Computed values

NbWC2 [P-6m2] was studied in PBE, where its formation energy per atom equals -0.14 eV/atom. SrTcRhSi2 [P4/nmm] was studied in a learned potential, harmonic, on a structure that the potential relaxed and DFT didn't, where its minimum optical mode frequency at Γ from a machine-learning force field (MLFF, imaginary modes negative) equals 93 cm⁻¹, its ω_max(Γ) (MLIP, no LO-TO splitting) equals 386 cm⁻¹, its minimum phonon frequency over cell-doubling q-points with a machine-learned interatomic potential (negative values denote imaginary frequencies) equals 52 cm⁻¹, its MLIP minimum phonon frequency ω_min (negative if imaginary, otherwise 0) equals 0 cm⁻¹, its MLIP maximum phonon frequency equals 386 cm⁻¹ and its average phonon frequency from a machine-learning interatomic potential equals 218 cm⁻¹. Within r²SCAN, LiFe2F6 [P42/mnm] is found to have a maximum local moment m_max of 3.75 Bohr magnetons, a volume magnetization μ_0M of 0.00 T and an energy change from FM to the most stable non-FM ordering of -50 meV per magnetic atom. Ni3Pt3GeSi2 [P-62m] was studied in r²SCAN, where its modulus of rigidity equals 62 GPa and its tensile modulus equals 170 GPa. Fe2VO4 [Cm] was studied in r2SCAN+U, where its density ρ equals 4.98 g/cm3 and its energy above the convex hull of competing phases equals 49 meV atom⁻¹. Li3Ru5Si2 [I4/mmm] was studied in r²SCAN, where its volume per atom equals 12.2 Å³/atom. Within PBEsol+DMFT at 600 K, paramagnetic, AcMn7O12 [Im-3] (double counting: following, kelvin: 600) is found to have a DMFT gap in the paramagnetic phase of 0.0 eV, a largest long-time local moment (z component, paramagnetic DMFT) of 4.0 Bohr magnetons and a largest instantaneous local magnetic moment along one axis from DMFT of 4.04 Bohr magnetons. GdNi2Si [Cmcm] was studied in r²SCAN, where its formation energy per atom equals -0.67 eV/atom. AgPdF4 [C2/m] was studied in r²SCAN, where its volume per atom equals 14.8 Å³/atom. LiNiMoCl6 [P222_1] was studied in r2SCAN+U+rVV10, where its formation energy per atom equals -1.31 eV/atom. Within PBE0, galaxite (MnAl2O4) is found to have a PBE0 band gap of 5.33 eV. Within r2SCAN+rVV10, EuZnBi2 [I4/mmm] is found to have a maximum local moment m_max of 6.89 Bohr magnetons, a volume magnetization μ_0M of 0.00 T, a magnitude of the spin polarisation of the Fermi-level density of states of 0.0 % and an energy change from FM to the most stable non-FM ordering of -15 meV per magnetic atom.